First-principles data

We ran HSE12 on a nanosheet of bismuth selenide bromide (P63mc) (2-layer) (remark: doubtful) and found that its ionization energy is 7.19 eV.

We ran r²SCAN+rVV10 on a (11-20)-oriented PbMn2Cl6 surface (P-31m) (9.7 Å thick) and found that its ionization energy is 6.51 eV.

When a (100)-oriented In3N2P surface (Imm2) (3.7 Å thick) is calculated with BEEF-vdW, the ionization energy is 5.54 eV.

When the (110) surface of GeO2 (C2/m) (11.3 Å film) is calculated with HSE06, the ionization energy is 8.28 eV.

When a (11-20)-oriented ordered Ga0.5Al0.5As0.5Sb0.5 surface (R3m) (10.4 Å thick) is calculated with r²SCAN+D4, the ionization energy is 5.07 eV.

We ran PBEsol on the (010) surface of GaAlN2 (Cm) (6.3 Å film) and found that its ionization energy is 5.94 eV.

When a (100) surface slab of Na4InBr5 (film thickness ~14 Å, {310}-oriented with respect to the parent cubic axes, K in place of the outermost Na) is calculated with r²SCAN, the ionization energy is 3.67 eV.

We ran rev-vdW-DF2 on a nanosheet of epsilon-indium(II) selenide (P-6m2) (2-layer) and found that its ionization energy is 5.83 eV.

We ran HSE06 on the (110) surface of CsAuC2 (P4/mmm) (13.4 Å film) and found that its ionization energy is 5.10 eV.

When a nanosheet of ordered W0.75Mo0.25STe (Cm) (2-layer) is calculated with HSE06, the ionization energy is 5.34 eV.

When the (010) surface of ZrGeO4 (P21/c) (9.3 Å film) is calculated with HSE06, the ionization energy is 8.71 eV.

When a (11-20)-oriented ordered Cd0.75Zn0.25S surface (R3m) (4.0 Å thick) is calculated with HSE06, the ionization energy is 6.66 eV.